Computed values

According to r2SCAN+rVV10, Ba3Al2Se6 in C2/c has an electron effective mass of 1.20 mₑ.
At the r2SCAN meta-GGA level, Mg5Pd2 in Ibam shows a Pd-site V_zz of -3.20 ×10²¹ V/m², a palladium electric field gradient (EFG) asymmetry parameter of 0.45, a magnitude of the Pd quadrupole coupling constant of 51.0 MHz and a position of the highest-frequency peak in the palladium NQR spectrum of 14.8 MHz.